transition-state theory on RPBE//r2SCAN+rVV10 gives the reaction GeH3* + H* → GeH2* + H2(g) (elimination from an adsorbed fragment; the group's H leaves with the other site's H) at two neighbouring atoms of a step's edge (Si-GeH3 and Si-H) on otherwise H-passivated Si(001)-2×1 surface with non-rebonded SB steps (A = 4.73 nm² per surface cell) (remark: not checked against measurements) a log10 of k in 1/s for the activated step at a temperature of 400 °C of -1.4, a log10 of k in 1/s for the activated step at a temperature of 600 °C of 2.4, a log10 of k in 1/s for the activated step at a temperature of 800 °C of 4.8 and a log10 of k in 1/s for the activated step at a temperature of 1000 °C of 6.4.